Formula	Symmetry	System	Functional	Remark	Result
LiScTe2	Imm2	-	r2SCAN	-	crystal density 4.922 g/cm³; avg. NN distance rNN 2.885 Å
AsGaHNa	P63mc, No. 186	-	SevenNet-l3i5 (machine-learned potential)	-	V/N 19.2 A^3/atom
Al3As6Ga2In	P3m1, No. 156	+0.8% uniaxial strain along [11-20]	HSE06	-	V/N 23.8 A^3/atom
Cd2MgS6Zn3	P3m1, No. 156	+2% biaxial strain in the (11-20) plane	PBEsol	-	effective mass of electrons 0.16 m_e
HfZrTiNi4As3P	Pm	+2% biaxial strain in the (001) plane	PBEsol	-	calculated energy gap 0.00 eV
BaNi3	R-3m	+3% biaxial strain in the (0001) plane, other dimensions held	AM05	-	density of states within about 0.2 eV of the Fermi energy 1.223 states/eV per atom; mean Fermi speed 2.203 10⁵ m/s
ScHf3C2Se2	P3m1	-	MACE-MPA-0 (machine-learned potential)	-	lowest zone-centre optic mode frequency (negative when imaginary) 65.12 cm-1
FeS5Ta2Te	Cm, No. 8	-	r2SCAN+rVV10	-	avg. NN distance at the Ta site (7 neighbors) 2.551 Å
Au5GeZn4	P4/mmm, No. 123	-	vdW-DF3-opt2	doubtful: it includes the strain energy of another functional's geometry	E_f -0.12 eV atom⁻¹
CuV3Zr2	R-3m, No. 166	-	PET-OMat-S (machine-learned potential)	without LO-TO splitting	top zone-centre optical mode 263 cm-1
BaAl2Hf2O8	P-3	on the lattice of BaAl2Ti2O8	LAK	-	calculated energy gap 4.45 eV
C16H4Cl4N4	P-1, No. 2	-	r2SCAN+D3(BJ)	-	a 5.754 Å; b 6.127 Å; c lattice constant 10.38 Å; crystal density 1.868 g/cm³; avg. NN distance rNN 1.318 Å
cubic calcium metasilicate perovskite	Pm-3m, No. 221	-	DD-RSH-CAM	-	calculated energy gap 7.39 eV
Cd3Pb2SeTe4	Cm, No. 8	-	GW (G0W0 from r2SCAN)	-	calculated lowest direct band-gap energy E_dir 1.914 eV
CuTa3	Cmmm, No. 65	at 8 GPa	PBEsol+SOC	-	density of states within about 0.2 eV of the Fermi energy 0.803 states/eV per atom; mean Fermi speed 4.236 10⁵ m/s
Au8Zn2Al	C2/m	-3% biaxial strain in the (100) plane	PBEsol+D3(BJ)	-	density of states within about 0.4 eV of the Fermi energy 0.261 states/eV per atom